Crystal	Symmetry	System	Functional	Remark	E_f [eV atom⁻¹]	observed
Mn3AuN	P-4m2	-	SevenNet-0 (machine-learned potential)	doubtful	-0.2	-
Ag3Cu3Sn2	Pmmm	-	DFT-PBEsol	-	0.1	-
WTaMoCo5	Cm	-	DFT-HSE06	-	0.5	-
CaC2	I4/mmm	-	PET-MAD-S 1.6 (machine-learned potential)	-	-0.2	formation enthalpy -59.8 kJ/mol (298 K)
Mg2HgSe2Te	Cm	-	PET-OMat-S (machine-learned potential)	-	-0.8	-
Ni7Pd2	P-62m	-	MACE-MPA-0 (machine-learned potential)	-	0.1	-
ordered Cd0.75Zn0.25S0.25Te0.25Se0.5	Amm2	-	vdW-DF2	-	-0.6	-
Zr2IrSi2	Immm	-	TPSS	doubtful: it includes the strain energy of another functional's geometry	-1.1	-
Cu3VO4	I-42m	-	DFT (LDA)	doubtful: it includes the strain energy of another functional's geometry	-1.4	-
ordered Hf0.5Ti0.5CrN	Pm	-	SevenNet-l3i5 (machine-learned potential)	-	-0.8	-
MoAl5	R32	-	DFT (LDA)	-	-0.2	-
Li4CoSn2S7	C2	-	mBEEF	doubtful: it includes the strain energy of another functional's geometry	-1.0	-
PbB2SnO6	R-3	-	DFT-r2SCAN	-	-2.2	-
La2NiZrO6	R-3	-	DFT-PBEsol	not the ground state	-2.9	-
HfCo4Ge6	I-42m	-	BLYP	doubtful: it includes the strain energy of another functional's geometry	0.0	-
Pb3SnSe4	I4/mmm	-	LAK	-	-0.6	-
Sn2CdBi2	I4/mmm	-	DFT (LDA)	-	0.2	-
NbCo2Al	P4/mmm	-	rSCAN	-	-0.3	-
HfTiN	P4/nmm	-	DFT-r2SCAN	-	-1.3	-
Cu4CoSn2S7	C2	-	DFT-r2SCAN	not the ground state	-0.5	-
Co6PtGe4	P3m1	-	DFT-PBEsol	-	-0.1	-
Ti3ZrIn2C2	P-3m1	-	DFT-r2SCAN	-	-0.8	-
Fe2AlB2 MAB phase	-	-	DFT-PBEsol	-	-0.5	-
NaBa2O6Br	Fm-3m	-	DFT (LDA)	-	-1.9	-
FePtSe4	P21/c	-	PET-OMat-S (machine-learned potential)	-	-0.3	-
La6BiSbSe6	Cm	-	MACE-MPA-0 (machine-learned potential)	-	-1.7	-
Pt2PbGe2	P63/mmc	-	DFT-PBEsol	-	-0.4	-
Ti6RuTeSe	P-6	-	DFT-HSE06	-	-0.6	-
Ba2SbSnAs	P21/m	-	DFT-PBEsol	-	-0.8	-
ScHfAu4	C2/m	-	DFT-PBEsol	-	-0.8	-
KBe2BO3F2	R32	started as R32	DFT-PBEsol	-	-2.9	-
Ca2NiO3F	P4/nmm	-	r2SCAN+rVV10	-	-2.7	-